DFT results

- lithium metagermanate (Li2GeO3) in No. 36: RPBE (remark: of the electrons alone, at long wavelengths) index of refraction (n) 1.72, refractive index anisotropy (Δn) 0.0502 [measured: refractive index 1.73 (orthorhombic, at 589 nm)]